We ran PBEsol on HSE06 geometries on a defect pair of substitutional Ti on the Hf site and an O self-interstitial in o-hafnium(IV) oxide [Pca2_1, orthorhombic] (charge -1, spin 1/2, about C1 symmetry, nucleus: Ti with 7 O at 1.86 to 2.44 Å, part of the defect, 2.96 Å from the atom with the most spin) (remark: not checked against measurements; this charge is never the stable one; the electron may be partly the host's own) and found that its ⁴⁷Ti quadrupolar coupling constant is 39.9 MHz.